DFT results

At the rev-vdW-DF2 level, the transition state for diffusion of B into the Al-terminated γ-TiAl(110) surface (indices of the four-atom cell, 1.5 B atoms/nm², between its most stable site up to 2.15 Å deep and that 2.15 to 5 Å deep) (remark: a whole plane shifted sideways, so it may depend on the slab's size) shows a Δz of B from the topmost clean-surface atoms (positive outward) of -4.84 Å, a distance between B and the closest Al atom of 1.96 Å, a distance between B and the closest Ti atom of 1.99 Å and an atoms-in-molecules (AIM) charge of boron of -2.30 e.